Calculated properties

1. MgMn6Sn6 (space group #191), AFM stacking of FM (10-11) layers: DFT (PBE) magnetic moment 0.0 Bohr magnetons per atom
2. Pr2MoN2O2 (space group #187), at a pressure of 2.5 GPa: r2SCAN meta-GGA magnetic moment 0.8 Bohr magnetons per atom
3. rhombohedral LiNiO2, +1.6% (0001) biaxial strain: DFT (PBEsol) magnetic moment 0.2 Bohr magnetons per atom
4. MnFePtNi5 (space group #74): DFT (PBE) magnetic moment 1.2 Bohr magnetons per atom